Relaxed structures from a DFT study of an As vacancy near the interface of HfO2 on In-terminated InAs(001)

They can include metastable forms and reference structures, such as a clean host or a free molecule. Learned potentials proposed many of the starting structures, and made any amorphous part.

A periodic cell (As79H4Hf84In96O190, charge +3), relaxed in HSE06:
453
Lattice="12.2171 12.2171 0 -12.2171 12.2171 0 -0.5656 0.4822 28.2393" pbc="T T T"
O -11.31 12.967 0.049
O 0.921 12.968 0.062
In -6.315 15.511 0.233
In 5.906 15.517 0.229
In -0.167 2.769 0.252
In -0.139 14.974 0.274
In -3.609 6.885 0.414
In -3.607 19.101 0.418
In -2.906 11.894 0.456
In 9.308 11.892 0.467
In 2.737 6.53 0.767
In -9.347 12.329 0.752
In 2.881 12.326 0.766
In 2.741 18.75 0.77
As -1.566 7.959 1.621
As -1.562 20.169 1.626
As 1.213 4.629 1.737
As -4.839 4.911 1.733
As 1.222 16.849 1.746
As -4.839 17.123 1.735
As -4.849 10.792 1.786
As 7.367 10.787 1.796
As -7.694 8.025 1.861
As 4.518 8.021 1.868
As -1.827 13.828 1.853
As 10.389 13.831 1.854
As -7.643 13.9 1.931
As 4.579 13.908 1.934
As 1.317 10.697 2.049
As 1.32 22.917 2.048
In -0.326 6.223 3.204
In -0.316 18.441 3.216
In 2.897 3.227 3.255
In -3.197 9.284 3.252
In 9.028 9.283 3.254
In -3.347 15.5 3.262
In 2.907 15.453 3.267
In 8.865 15.503 3.26
In -6.326 6.346 3.367
In 5.89 6.34 3.368
In -6.235 12.327 3.428
In -0.213 12.35 3.375
In 5.985 12.335 3.43
In 12.005 12.352 3.372
In 2.902 9.269 3.509
In 2.909 21.486 3.506
As 1.361 1.7 4.816
As -1.774 4.722 4.823
As 4.353 4.77 4.841
As 1.271 7.672 4.827
As 1.357 13.922 4.816
As -1.766 16.932 4.826
As 4.351 17.01 4.847
As 1.286 19.889 4.83
As -4.728 7.82 4.856
As 7.494 7.814 4.853
As -1.77 10.836 4.871
As 10.452 10.837 4.871
As -4.747 13.928 4.887
As 7.463 13.941 4.889
As -7.777 10.838 4.963
As 4.429 10.852 4.961
In -0.193 3.203 6.319
In -0.203 9.279 6.317
In -6.334 15.444 6.343
In -0.178 15.429 6.335
In 5.889 15.475 6.346
In -0.183 21.504 6.313
In -3.271 6.25 6.365
In 2.796 6.218 6.382
In -6.24 9.307 6.433
In 5.99 9.328 6.404
In -9.375 12.376 6.364
In -3.244 12.373 6.41
In 2.846 12.401 6.372
In 8.977 12.388 6.395
In -3.256 18.469 6.361
In 2.817 18.465 6.414
As 4.386 7.77 7.843
As -1.679 1.676 7.891
As 1.273 4.734 7.941
As -1.734 7.779 7.882
As 1.347 10.795 7.859
As -7.846 13.901 7.883
As -1.672 13.886 7.893
As 4.332 13.975 7.882
As -4.807 16.966 7.888
As 1.282 16.964 7.947
As 7.4 16.987 7.907
As -1.693 19.975 7.869
As 4.385 20 7.9
As 1.356 23.007 7.87
As -4.719 10.823 7.979
As 7.486 10.846 7.965
In -3.224 3.242 9.333
In 5.88 12.439 9.325
In -3.215 15.454 9.333
In 2.809 3.16 9.381
In -0.258 6.29 9.444
In 5.878 6.286 9.38
In 2.889 9.27 9.366
In -6.341 12.346 9.387
In -0.179 12.294 9.384
In -3.155 21.488 9.417
In 2.884 21.514 9.442
In -0.19 24.506 9.37
In -3.21 9.243 9.495
In 2.832 15.473 9.459
In -0.196 18.533 9.481
In 5.876 18.502 9.454
As -4.736 13.898 10.793
As 7.45 13.937 10.807
As 4.357 10.868 10.879
As -10.94 13.858 10.906
As 1.278 13.88 10.9
As -7.863 16.954 10.914
As -1.795 17.011 10.947
As -1.8 4.784 10.972
As -4.805 7.767 11.034
As 1.314 7.851 11.013
As -1.539 10.674 10.986
As -7.791 10.801 10.97
As 4.297 17.056 11.006
As -4.771 19.97 10.957
As 1.335 20.053 11.042
As -1.577 22.92 10.983
In 2.421 5.872 12.237
In 6.306 9.748 12.172
In -3.247 12.232 12.178
In 8.947 12.275 12.182
In -6.25 15.414 12.295
In 5.995 15.548 12.297
In -0.337 3.12 12.37
In -9.401 12.322 12.375
In 2.847 12.412 12.393
In -0.263 15.429 12.372
In -3.31 6.26 12.596
In -6.272 9.322 12.596
In -3.191 18.585 12.559
In 2.792 18.561 12.644
In 0.002 21.586 12.749
In -0.057 9.295 12.795
As -7.741 13.862 13.694
As -1.941 13.873 13.704
As 4.514 13.923 13.67
As 10.198 13.888 13.761
As -4.511 10.804 13.922
As 7.764 10.787 13.994
As -4.739 16.821 13.993
As 1.264 16.796 14.021
As 1.188 4.502 14.083
As 7.338 16.907 14.13
As -1.685 7.665 14.187
As -7.924 7.95 14.185
As -10.71 11.049 14.248
As 1.512 11.057 14.213
As -1.572 19.854 14.187
In -6.209 12.358 15.144
In 6.019 12.391 15.092
In -0.408 0.412 15.314
In -9.069 15.404 15.264
In 3.089 15.365 15.263
In -0.403 12.655 15.362
In -0.742 5.587 15.54
In -3.618 14.84 15.493
In 8.515 14.962 15.516
In -0.683 17.692 15.516
In 5.589 18.304 15.492
In -2.844 9.5 15.684
In -6.171 17.734 15.862
In -2.671 21.485 15.896
O 4.036 4.952 16.028
In -8.98 9.714 15.953
O -1.121 22.992 16.05
O -2.132 4.138 16.117
O -1.16 10.814 16.053
O -2.167 16.33 16.138
O 3.915 17.114 16.058
In 3.074 10.255 16.233
O -7.071 10.827 16.23
O 5.105 10.902 16.221
O 6.687 13.919 16.437
O -5.513 13.958 16.427
O 2.701 13.879 16.596
O -9.498 13.969 16.617
O -0.151 1.974 16.787
H 8.095 9.367 16.813
O -0.137 14.235 16.787
H -3.993 9.319 16.949
O -2.762 13.878 17.202
O 9.418 13.94 17.182
O 1.567 21.48 17.312
O 1.53 9.341 17.353
O -1.374 20.581 17.546
O -1.318 8.351 17.592
O 5.616 18.556 17.634
O -0.437 5.386 17.685
O 5.653 6.329 17.691
O -3.79 6.544 17.669
O -0.447 17.577 17.684
O -3.816 18.749 17.67
Hf -1.502 3.234 17.826
O -8.096 9.067 17.809
O 4.083 9.15 17.776
Hf -0.344 10.121 17.785
Hf -0.23 22.369 17.758
Hf -1.513 15.439 17.854
Hf -10.77 13.909 18.032
Hf 1.453 13.925 18.045
Hf 3.811 5.352 18.083
Hf 3.861 17.524 18.066
Hf -6.548 10.378 18.191
Hf 5.697 10.392 18.203
O -11.427 11.941 18.301
O 0.786 11.97 18.303
Hf 5.846 14.047 18.283
Hf -6.379 14.062 18.282
O -7.493 15.634 18.268
O 4.698 15.59 18.3
O 2.288 3.975 18.528
Hf -1.996 6.728 18.527
O -4.692 11.404 18.536
O 7.533 11.414 18.519
O -7.304 12.312 18.488
O 4.904 12.303 18.498
O 2.278 16.146 18.544
Hf -1.989 18.912 18.504
O -2.119 10.9 18.643
O 10.109 10.89 18.594
O 2.264 6.593 18.671
O 2.286 18.766 18.686
Hf -3.152 12.718 18.84
Hf 9.085 12.728 18.793
Hf -5.151 6.814 19.002
O -5.323 8.895 19.004
O 6.911 8.913 19.01
O -2.459 4.598 19.146
Hf 2.555 8.711 19.114
O -2.484 16.821 19.148
Hf -5.114 19.057 19.09
Hf 2.579 20.902 19.094
O 0.126 3.098 19.191
O 0.104 15.315 19.212
O -4.657 14.265 19.257
O 7.569 14.256 19.259
Hf 0.775 17.385 19.448
Hf 0.748 5.177 19.455
O -2.175 2.132 19.633
O 0.453 9.628 19.699
Hf 8.644 9.985 19.742
O -9.33 10.618 19.746
O -9.589 13.58 19.665
O 2.617 13.552 19.683
O -2.196 14.359 19.655
O 0.461 21.821 19.681
Hf -3.612 9.967 19.753
O 2.884 10.631 19.755
O -3.214 7.795 19.869
O -3.206 19.991 19.859
O 4.346 5.179 20.012
O -0.47 6.871 19.988
O 4.359 17.364 20.035
O -0.477 19.086 19.953
O -4.977 5.084 20.075
O -4.986 17.296 20.1
O -7.902 7.94 20.19
O 4.319 7.957 20.168
O -6.896 10.48 20.244
O 5.327 10.483 20.235
Hf -8.725 15.465 20.216
Hf 3.496 15.459 20.225
Hf -3.757 15.728 20.341
Hf 8.469 15.732 20.322
Hf 1.199 11.507 20.435
O -7.149 14.145 20.396
O 5.069 14.127 20.414
Hf -11.01 11.472 20.452
Hf -7.989 12.159 20.451
Hf 4.224 12.161 20.471
O -0.5 12.536 20.592
O 11.743 12.53 20.584
O 9.015 11.855 20.72
O -3.232 11.857 20.762
O 2.143 4.926 20.974
O 2.143 17.119 20.985
Hf -0.682 2.382 21.108
O 1.83 7.882 21.103
Hf -0.689 14.605 21.127
O 1.821 20.067 21.104
O -2.006 21.753 21.234
Hf -0.077 8.432 21.294
O -2.012 9.539 21.252
Hf -0.072 20.627 21.277
O -0.292 4.547 21.38
Hf 3.456 6.544 21.421
O -0.295 16.774 21.393
Hf 3.459 18.737 21.421
O -5.348 19.538 21.441
O -5.356 7.314 21.472
Hf -6.616 8.923 21.504
Hf 5.61 8.937 21.502
O -4.563 9.772 21.703
O 7.665 9.78 21.702
O 1.209 2.535 21.845
O -9.586 12.192 21.811
O 2.628 12.189 21.827
O -6.432 12.373 21.903
O 5.785 12.363 21.92
O 1.198 14.746 21.864
O -2.491 3.25 21.977
O -3.346 5.863 22.043
Hf -3.358 7.958 22.026
O -5.25 15.519 22.039
O -2.498 15.478 21.991
O 6.972 15.517 22.026
Hf -3.351 20.189 22.028
Hf -1.665 11.517 22.113
Hf 10.557 11.522 22.098
O -3.352 18.092 22.055
O 0.38 10.457 22.18
O -8.495 15.134 22.246
O 0.385 22.654 22.171
Hf -5.322 5.315 22.339
O 3.724 15.119 22.26
Hf -5.318 17.53 22.356
O -7.223 17.847 22.501
O 4.987 17.827 22.517
Hf -6.718 14.191 22.609
Hf 5.508 14.193 22.609
O -1.057 1.175 22.702
O -1.373 7.456 22.66
O -1.073 13.393 22.715
O -1.371 19.674 22.654
Hf -1.662 5.103 22.81
O -7.995 8.062 22.778
O 4.224 8.076 22.766
Hf -1.668 17.324 22.819
Hf 1.417 4.477 22.872
Hf 1.405 16.694 22.885
O -6.656 10.123 23.229
O 5.574 10.114 23.234
Hf -5.09 11.426 23.186
Hf 7.129 11.431 23.203
Hf -9.909 13.686 23.232
Hf 2.317 13.686 23.243
O 2.727 5.902 23.296
O 2.717 18.115 23.303
O -3.2 12.255 23.441
O 9.015 12.267 23.393
O 0.08 5.633 23.82
O 0.071 17.856 23.836
O -3.625 8.068 23.98
Hf -2.385 14.165 24.02
Hf 9.828 14.167 23.993
O -3.626 20.29 23.978
O -1.141 3.521 24.124
O -1.383 10.634 24.067
O -8.14 13.294 24.085
O -5.532 13.291 24.093
O 4.085 13.287 24.098
O 6.693 13.293 24.102
O -1.139 15.739 24.133
O -1.387 22.86 24.053
O 1.884 3.18 24.312
O -5.352 5.353 24.344
O -11.213 12.647 24.349
O 1.886 15.399 24.323
Hf 4.519 6.159 24.425
Hf 0.716 10.606 24.405
O 1.003 12.652 24.357
O -5.375 17.573 24.355
Hf 4.509 18.38 24.427
Hf 0.708 22.818 24.405
Hf -7.966 9.265 24.564
Hf 4.256 9.265 24.567
O -2.389 5.748 24.678
O 0.371 8.597 24.705
O -9.485 10.594 24.714
O 2.739 10.594 24.715
O -2.398 17.966 24.684
O 0.363 20.813 24.712
Hf -1.638 7.84 24.813
Hf -1.637 20.05 24.818
O -3.848 15.248 24.898
O 8.38 15.243 24.9
O -4.486 10.54 24.972
O 7.748 10.55 24.983
O -6.472 7.828 25.062
O 5.752 7.831 25.059
O 3.183 7.659 25.257
O 3.174 19.879 25.26
O -8.093 16.77 25.405
O 4.125 16.777 25.417
O -1.581 13.165 25.547
O 10.631 13.166 25.528
Hf -0.637 4.819 25.712
Hf -4.752 8.582 25.733
Hf 7.468 8.588 25.737
Hf -2.627 11.207 25.669
Hf 9.608 11.209 25.685
Hf -0.643 17.034 25.724
Hf -3.961 4.879 25.888
Hf -3.962 17.093 25.904
O -2.54 9.138 26.045
Hf -8.318 12.256 26.002
Hf 3.908 12.26 26.009
Hf -5.222 14.047 25.967
Hf 7.007 14.047 25.975
O -2.532 21.353 26.046
Hf 1.341 7.381 26.108
O -7.194 10.436 26.064
O 5.03 10.434 26.066
Hf 1.337 19.595 26.113
O 1.368 5.35 26.18
O -0.689 6.827 26.244
O 1.362 17.566 26.189
Hf 2.54 3.684 26.288
O 0.244 11.121 26.346
Hf -11.874 13.236 26.303
Hf 0.351 13.229 26.314
Hf 2.54 15.903 26.295
O -0.695 19.041 26.255
O 0.216 23.338 26.336
O -9.797 13.674 26.47
O 2.427 13.676 26.475
O 0.26 3.134 26.574
O -4.13 6.76 26.624
O 0.257 15.35 26.586
O -4.133 18.981 26.625
O -4 12.713 26.659
O 8.228 12.713 26.669
O -6.942 13.469 26.681
O 5.286 13.468 26.691
O -2.184 4.351 26.963
O -5.316 15.859 26.985
O 6.907 15.863 26.982
O -2.198 16.569 26.965
H 2.882 6.721 27.419
H 2.878 18.936 27.42
O -5.309 8.897 27.669
O 6.911 8.898 27.674
O -2.125 11.176 27.678
O 10.09 11.17 27.691
O 0.994 8.451 27.756
O 0.993 20.669 27.761
O -8.716 11.508 27.863
O 3.51 11.507 27.872
O -8.821 16.285 27.977
O 3.396 16.286 27.985
In -0.394 10.03 28.198
In -7.041 10.117 28.221
In 5.177 10.115 28.227
In -0.395 22.244 28.206

A periodic cell (As79H4Hf84In96O190, charge +2, net moment 1 μB), relaxed in HSE06:
453
Lattice="12.2171 12.2171 0 -12.2171 12.2171 0 -0.5656 0.4822 28.2393" pbc="T T T"
O -11.313 12.968 0.051
O 0.911 12.968 0.056
In -6.314 15.51 0.228
In 5.905 15.514 0.225
In -0.167 2.767 0.253
In -0.157 14.981 0.26
In -3.609 6.885 0.414
In -3.608 19.101 0.415
In -2.909 11.892 0.456
In 9.307 11.892 0.462
In -9.345 12.333 0.747
In 2.735 6.531 0.769
In 2.877 12.333 0.751
In 2.737 18.747 0.769
As -1.566 7.957 1.621
As -1.563 20.169 1.623
As 1.213 4.628 1.739
As -4.841 4.907 1.733
As 1.216 16.846 1.742
As -4.839 17.122 1.733
As -4.849 10.789 1.789
As 7.367 10.787 1.793
As -7.695 8.02 1.861
As 4.519 8.021 1.867
As -1.828 13.827 1.853
As 10.387 13.829 1.855
As -7.64 13.9 1.931
As 4.577 13.907 1.931
As 1.321 10.701 2.043
As 1.322 22.917 2.044
In -0.326 6.222 3.207
In -0.319 18.439 3.215
In 2.898 3.225 3.257
In -3.197 9.28 3.254
In 9.025 9.28 3.253
In 2.902 15.45 3.265
In -3.35 15.497 3.264
In 8.863 15.5 3.263
In -6.327 6.341 3.369
In 5.889 6.337 3.368
In -6.237 12.324 3.43
In -0.212 12.348 3.373
In 5.981 12.332 3.428
In 12.004 12.347 3.372
In 2.901 9.27 3.507
In 2.906 21.483 3.505
As 1.36 1.696 4.816
As -1.774 4.72 4.825
As 4.354 4.767 4.843
As 1.272 7.67 4.828
As 1.358 13.918 4.817
As -1.767 16.929 4.827
As 4.348 17.003 4.848
As 1.284 19.885 4.83
As -4.729 7.815 4.857
As 7.493 7.81 4.854
As -1.768 10.833 4.871
As 10.45 10.832 4.871
As -4.748 13.924 4.889
As 7.461 13.934 4.89
As -7.779 10.833 4.963
As 4.429 10.848 4.963
In -0.193 3.199 6.322
In -0.202 9.276 6.322
In -0.178 15.424 6.338
In 5.884 15.464 6.35
In -0.188 21.496 6.317
In -3.27 6.248 6.37
In 2.796 6.216 6.386
In -6.242 9.302 6.436
In 5.988 9.321 6.409
In -9.376 12.372 6.367
In -3.244 12.369 6.412
In 2.846 12.396 6.376
In 8.972 12.377 6.4
In -6.332 15.442 6.35
In -3.26 18.462 6.367
In 2.813 18.459 6.417
As 4.386 7.764 7.848
As -1.682 1.669 7.889
As 1.274 4.727 7.942
As -1.732 7.777 7.888
As 1.349 10.789 7.863
As -7.848 13.897 7.883
As -1.671 13.88 7.893
As 4.335 13.961 7.893
As -4.808 16.961 7.895
As 7.397 16.981 7.903
As -1.696 19.968 7.872
As 4.382 19.996 7.901
As 1.354 23 7.869
As -4.721 10.819 7.98
As 7.488 10.831 7.973
As 1.279 16.959 7.952
In -3.23 3.234 9.331
In 5.879 12.416 9.34
In -3.21 15.448 9.342
In -0.253 6.284 9.45
In 5.875 6.282 9.396
In 2.89 9.264 9.376
In -6.342 12.344 9.391
In -0.178 12.29 9.389
In -9.405 15.374 9.39
In -3.164 21.463 9.438
In 2.88 21.509 9.447
In -0.195 24.497 9.372
In -3.208 9.245 9.501
In 2.829 15.464 9.462
In -0.205 18.524 9.492
In 5.875 18.497 9.455
As -4.741 13.894 10.79
As 7.449 13.929 10.808
As 4.369 10.84 10.9
As -10.945 13.849 10.902
As 1.28 13.872 10.908
As -7.853 16.934 10.92
As -1.808 4.778 10.966
As -4.805 7.761 11.032
As 1.321 7.839 11.018
As -1.541 10.677 10.995
As -7.796 10.799 10.97
As -1.799 17.006 10.956
As 4.297 17.05 11.005
As -4.756 19.931 10.976
As 1.331 20.049 11.044
As -1.581 22.911 10.982
In 6.295 9.678 12.215
In -3.243 12.25 12.186
In 8.938 12.26 12.185
In 2.448 5.871 12.255
In -6.192 15.445 12.326
In 5.992 15.539 12.298
In -0.342 3.116 12.363
In -9.399 12.326 12.384
In 2.85 12.395 12.393
In -0.274 15.418 12.377
In -3.307 6.257 12.599
In -6.273 9.319 12.592
In -3.278 18.455 12.627
In 2.789 18.553 12.645
In -0.053 9.287 12.793
In -0.017 21.568 12.757
As -7.731 13.874 13.676
As -1.975 13.906 13.725
As 4.509 13.916 13.671
As 10.199 13.876 13.758
As -4.517 10.805 13.913
As 7.765 10.775 13.998
As 1.258 16.797 14.019
As 1.187 4.479 14.067
As -4.873 16.875 14.104
As 7.338 16.901 14.128
As -1.681 7.659 14.189
As -7.925 7.946 14.183
As -10.715 11.039 14.243
As 1.506 11.053 14.214
As -1.612 19.839 14.16
In -6.221 12.355 15.136
In 6.021 12.383 15.088
In -0.402 0.41 15.319
In -0.426 12.658 15.347
In -9.037 15.419 15.266
In 3.084 15.369 15.257
In -0.728 5.572 15.53
In -3.678 14.926 15.505
In 8.52 14.955 15.512
In -0.678 17.727 15.516
In 5.589 18.3 15.491
In -6.574 18.42 15.525
In -2.852 9.505 15.669
In -2.664 21.465 15.899
O 3.92 5.002 16.035
In -8.981 9.713 15.953
O -1.162 10.809 16.044
O -2.131 4.135 16.114
O -2.14 16.347 16.126
O 3.917 17.112 16.061
O -1.119 22.99 16.051
In 3.084 10.221 16.216
O -7.076 10.821 16.227
O 5.105 10.899 16.221
O -5.53 13.914 16.439
O 6.686 13.915 16.434
O 2.694 13.888 16.594
O -9.497 13.979 16.61
O -0.152 1.973 16.79
H 8.114 9.394 16.827
O -0.149 14.215 16.794
H -3.989 9.315 16.944
O -2.793 13.919 17.193
O 9.415 13.939 17.187
O 1.532 9.328 17.349
O 1.572 21.485 17.318
O -1.315 8.352 17.596
O 5.62 18.553 17.633
O -1.356 20.588 17.552
O -0.435 5.386 17.681
O 5.612 6.372 17.695
O -3.786 6.546 17.666
O -0.435 17.592 17.687
O -3.783 18.787 17.663
Hf -1.506 3.233 17.826
O -8.093 9.063 17.812
O 4.086 9.149 17.779
Hf -0.339 10.119 17.776
Hf -1.513 15.449 17.838
Hf -0.226 22.379 17.761
Hf -10.76 13.935 18.03
Hf 1.449 13.92 18.043
Hf 3.867 5.326 18.071
Hf 3.866 17.522 18.068
Hf -6.547 10.377 18.188
Hf 5.702 10.386 18.2
O -11.426 11.951 18.298
O 0.793 11.961 18.301
Hf 5.847 14.042 18.279
Hf -6.383 14.058 18.276
O -7.519 15.612 18.276
O 4.699 15.586 18.301
Hf -1.99 6.726 18.523
O -4.691 11.404 18.531
O 7.535 11.416 18.523
O -7.305 12.307 18.492
O 4.906 12.299 18.498
O 2.281 16.146 18.546
Hf -1.981 18.927 18.516
O 2.28 3.946 18.551
O -2.117 10.91 18.628
O 10.113 10.896 18.602
O 2.289 6.569 18.688
O 2.294 18.767 18.69
Hf -3.158 12.731 18.82
Hf 9.086 12.727 18.8
Hf -5.145 6.817 18.997
O -5.316 8.897 18.995
O 6.918 8.908 19.001
Hf -5.128 19.045 19.025
O -2.465 4.598 19.142
Hf 2.561 8.694 19.111
O -2.476 16.826 19.145
Hf 2.581 20.905 19.097
O 0.112 3.102 19.193
O 0.106 15.316 19.205
O -4.665 14.265 19.262
O 7.564 14.258 19.26
Hf 0.766 5.177 19.442
Hf 0.777 17.388 19.444
O -2.181 2.134 19.639
O -2.195 14.36 19.647
O 0.453 9.626 19.694
Hf -3.604 9.974 19.743
Hf 8.646 9.981 19.743
O -9.61 13.54 19.673
O 2.615 13.543 19.68
O 0.465 21.837 19.686
O -9.323 10.612 19.756
O 2.888 10.617 19.762
O -3.21 7.795 19.868
O -3.191 20.01 19.869
O 4.351 5.144 20.045
O -0.467 6.869 19.985
O 4.36 17.358 20.037
O -0.461 19.093 19.965
O -4.976 5.089 20.078
O -4.979 17.306 20.086
O -7.892 7.936 20.192
O 4.316 7.955 20.178
O -6.887 10.476 20.244
O 5.335 10.477 20.233
Hf -8.74 15.464 20.227
Hf 3.492 15.454 20.224
Hf -3.756 15.735 20.33
Hf 8.467 15.733 20.322
Hf -10.996 11.503 20.434
Hf 1.205 11.503 20.427
O -7.164 14.138 20.407
O 5.064 14.123 20.415
Hf -7.983 12.153 20.456
Hf 4.227 12.151 20.467
O -0.493 12.537 20.587
O 11.738 12.534 20.585
O -3.226 11.862 20.747
O 9.012 11.859 20.729
O 2.135 4.926 20.984
O 2.145 17.123 20.985
Hf -0.682 2.388 21.108
O 1.829 7.877 21.105
Hf -0.688 14.606 21.116
O 1.83 20.078 21.107
O -2.009 9.543 21.246
O -2 21.764 21.245
Hf -0.074 8.428 21.286
Hf -0.064 20.642 21.279
O -0.294 4.545 21.39
Hf 3.458 6.531 21.417
O -0.293 16.772 21.391
Hf 3.46 18.738 21.419
O -5.351 7.318 21.476
Hf -6.613 8.923 21.506
Hf 5.61 8.928 21.503
O -5.347 19.54 21.456
O -4.558 9.777 21.701
O 7.666 9.782 21.702
O 1.217 2.536 21.84
O -9.575 12.191 21.823
O 2.632 12.187 21.825
O -6.425 12.373 21.905
O 5.788 12.36 21.915
O 1.203 14.747 21.855
O -2.495 3.252 21.981
O -3.345 5.867 22.046
Hf -3.355 7.965 22.022
O -5.25 15.524 22.028
O -2.498 15.478 21.985
O 6.969 15.519 22.024
Hf -3.349 20.188 22.022
Hf -1.662 11.521 22.1
Hf 10.565 11.525 22.096
O -3.347 18.091 22.051
O 0.382 10.458 22.177
O 0.393 22.671 22.174
Hf -5.32 5.318 22.336
O -8.494 15.137 22.264
O 3.725 15.122 22.261
Hf -5.319 17.538 22.34
O 4.99 17.834 22.516
O -7.223 17.851 22.514
Hf -6.715 14.196 22.603
Hf 5.508 14.191 22.603
O -1.052 1.182 22.706
O -1.372 7.459 22.659
O -1.066 13.396 22.709
O -1.367 19.677 22.654
Hf -1.663 5.105 22.811
O -7.994 8.065 22.781
O 4.222 8.075 22.772
Hf -1.664 17.325 22.814
Hf 1.412 4.479 22.878
Hf 1.409 16.693 22.881
O -6.65 10.122 23.233
O 5.576 10.114 23.234
Hf -5.086 11.428 23.183
Hf 7.136 11.426 23.19
Hf -9.901 13.688 23.232
Hf 2.318 13.685 23.235
O 2.724 5.902 23.301
O 2.721 18.114 23.304
O -3.198 12.26 23.427
O 9.021 12.265 23.404
O 0.077 5.639 23.827
O 0.075 17.856 23.831
O -3.623 8.072 23.979
Hf -2.386 14.168 24.006
Hf 9.83 14.169 23.993
O -3.621 20.291 23.979
O -1.14 3.525 24.129
O -1.383 10.638 24.061
O -8.136 13.292 24.092
O -5.528 13.296 24.091
O 4.084 13.286 24.096
O 6.695 13.293 24.095
O -1.138 15.741 24.13
O -1.381 22.86 24.056
O 1.88 3.18 24.318
O -5.353 5.354 24.344
O 1.886 15.397 24.321
O -5.359 17.572 24.347
Hf 4.514 6.163 24.428
Hf 0.714 10.607 24.395
O -11.206 12.651 24.354
O 1.007 12.653 24.355
Hf 4.512 18.381 24.426
Hf 0.714 22.823 24.396
Hf -7.962 9.266 24.565
Hf 4.256 9.266 24.563
O -2.391 5.75 24.681
O 0.371 8.6 24.707
O -9.48 10.595 24.718
O 2.738 10.594 24.714
O -2.393 17.967 24.682
O 0.37 20.816 24.709
Hf -1.637 7.84 24.811
Hf -1.634 20.055 24.812
O -3.841 15.247 24.899
O 8.38 15.245 24.9
O -4.479 10.544 24.973
O 7.748 10.548 24.977
O -6.468 7.829 25.064
O 5.752 7.83 25.061
O 3.181 7.663 25.261
O 3.179 19.88 25.262
O -8.092 16.774 25.411
O 4.126 16.778 25.416
O -1.582 13.168 25.539
O 10.633 13.169 25.53
Hf -0.639 4.821 25.715
Hf -4.748 8.587 25.731
Hf 7.471 8.588 25.732
Hf -2.62 11.209 25.668
Hf 9.607 11.21 25.676
Hf -0.64 17.037 25.719
Hf -3.963 4.881 25.887
Hf -3.963 17.097 25.891
O -2.535 9.14 26.044
Hf -8.315 12.258 26.002
Hf 3.907 12.26 26.004
Hf -5.218 14.047 25.964
Hf 7.005 14.047 25.967
O -2.529 21.356 26.045
Hf 1.339 7.383 26.109
O -7.189 10.438 26.066
O 5.03 10.437 26.064
Hf 1.339 19.599 26.111
O 1.367 5.352 26.183
O -0.691 6.829 26.246
O 1.365 17.568 26.186
O -0.692 19.045 26.249
Hf 2.539 3.686 26.29
O 0.235 11.123 26.339
Hf -11.873 13.235 26.303
Hf 0.347 13.232 26.307
Hf 2.54 15.904 26.292
O 0.223 23.341 26.336
O -9.794 13.675 26.48
O 2.426 13.675 26.481
O 0.26 3.136 26.578
O -4.131 6.762 26.625
O 0.26 15.352 26.58
O -4.131 18.98 26.624
O -3.997 12.716 26.661
O 8.226 12.714 26.665
O -6.937 13.469 26.685
O 5.285 13.468 26.687
O -2.186 4.352 26.966
O -5.316 15.862 26.979
O 6.904 15.863 26.978
O -2.19 16.569 26.965
H 2.88 6.721 27.421
H 2.878 18.937 27.42
O -5.306 8.899 27.67
O 6.912 8.899 27.671
O -2.126 11.176 27.679
O 10.09 11.173 27.686
O 0.993 8.453 27.759
O 0.993 20.67 27.76
O -8.713 11.506 27.865
O 3.509 11.506 27.869
O -8.822 16.285 27.981
O 3.395 16.286 27.983
In -0.395 10.033 28.195
In -7.04 10.116 28.221
In 5.178 10.116 28.222
In -0.393 22.248 28.199
